We ran DFT (PBE) on Pb2RuSnO6 in I4/m (remark: doubtful: it includes the strain energy of another functional's geometry) and found that its formation enthalpy is -1.0 eV per atom. When Nb2CN in Pmmn (+2% uniaxial strain along [001], other dimensions held) is calculated with PW91, the D(E) averaged from about 0.2 eV below to about 0.2 eV above E_F is 0.423 states/eV per atom. When Mn2Fe2Nb2O9 in P-3c1 is calculated with DFT (r2SCAN), the magnetic moment is 1.2 μ_B/atom. We ran EAM (force field) on Pt2CoNi in P2/m and found that its bulk modulus K is 222 GPa. We ran DFT (r2SCAN) on ordered LaTa0.5Nb0.5O4 in P2 and found that its calculated E_gap is 4.0 eV. When ScAlO3 in C2/m (-0.8% equibiaxial strain in (001)) is calculated with DFT (PBEsol), the static dielectric constant ε_0 is 12. We ran rev-vdW-DF2 on ZnSnO2 in P4mm and found that its elastic stiffness constant C11 is 92.04 GPa, its elastic stiffness constant C12 is 84.77 GPa, its elastic stiffness constant C13 is 7.78 GPa, its elastic stiffness constant C33 is 17.06 GPa and its elastic stiffness constant C44 is -4.79 GPa. We ran rev-vdW-DF2 on AlBSb2 in C2/m and found that its theoretical density is 5.163 g/cm³, its mean nearest-neighbour (NN) spacing is 2.244 Å, its lattice parameter along the a axis is 27.42 Å, its b-axis length is 3.868 Å, its lattice parameter c is 6.902 Å and its lattice parameter β (conventional cell) is 98.61 degrees. We ran DFT (PBE) on an ultrathin sheet of WTe2 and found that its electron affinity is 3.6 eV. When NaGaO2 in P3m1 is calculated with MACE-MPA-0 (machine-learned potential), the formation enthalpy is -1.7 eV per atom. We ran DFT (PBEsol) on ordered YSc0.5In0.5N2 in R3m (-3% equibiaxial strain in (0001)) and found that its calculated direct gap E_g,dir is 1.139 eV. We ran DFT (PBEsol) on ordered PdNi3Ge0.5Si3.5 in Pm (uniaxial strain ∥ [010]: -2.25%, transverse dimensions constant) and found that its D(E) averaged from about 0.4 eV below to about 0.4 eV above E_F is 0.287 states/eV per atom and its uniaxial stress (tension positive) is -5.232 GPa. When Ge3Si in R3m (-2.25% biaxial strain in the (0001) plane) is calculated with PBE0@PBE, the calculated direct gap E_g,dir is 1.918 eV. We ran DFT (PBE) on Ca2TiSnO6 in Pmm2 and found that its static dielectric constant ε_0 is 66. We ran DFT (PBE) on ordered AlSb0.5As0.5 in P-4m2 and found that its cell volume per atom is 27 Å³/atom. We ran DFT (r2SCAN) on Co2Ni3Si10 in Immm ((001) biaxial strain, ε_∥ = +2%, ε_⊥ = 0) and found that its D(E) averaged from about 0.4 eV below to about 0.4 eV above E_F is 0.170 states/eV per atom. We ran PET-OMat-S (machine-learned potential) on RhPtCu6 in P-6m2 and found that its elastic stiffness constant C44 is 43.38 GPa. We ran DFT (r2SCAN) on NbRh in P4/mmm and found that its Debye characteristic temperature from elastic data is 376.3 K. We ran WC on Ba2Na2CS in P-6m2 and found that its calculated E_gap is 0.3 eV. We ran MACE-MPA-0 (machine-learned potential) on IrWO5 in Amm2 and found that its shear modulus (VRH average) is 54.45 GPa, its Young's modulus E in the Hill approximation is 146.7 GPa, its ν (Hill average) is 0.347, its polycrystalline P-wave velocity is 5.416 km/s, its isotropic aggregate V_S is 2.624 km/s and its Debye characteristic temperature from elastic data is 367.1 K. When chalcopyrite CuInSe2 in I-42d (uniaxial strain ∥ [110]: +2.25%, transverse dimensions constant) is calculated with DFT (PBE), the strain-induced change in total energy is 3.271 meV per atom and the uniaxial stress (tension positive) is 1.893 GPa. When InVCSn in P3m1 is calculated with revTPSS, the calculated E_gap is 0.0 eV. When HfZr3O8 in Pmm2 (+2% biaxial strain in the (001) plane) is calculated with vdW-DF-cx, the CBM effective mass is 0.78 m0. When Pd2AgAu in Fm-3m is calculated with EAM (force field), the lowest zone-center optical phonon frequency (negative if imaginary) is 112.7 cm^-1.